First-principles data

1. La$_2$ZnO$_2$ (space group I4/mmm, no. 139), neutral V$_{O}$, 25-site supercell: r2SCAN average outward displacement of the defect's nearest neighbors 0.094 Å, maximum atomic displacement in the host lattice 0.127 Å
2. RbVSe$_2$ (space group Fddd, no. 70), neutral v$_{Rb}$, 32-site supercell: PBEsol average outward displacement of the defect's nearest neighbors 0.026 Å, maximum atomic displacement in the host lattice 0.165 Å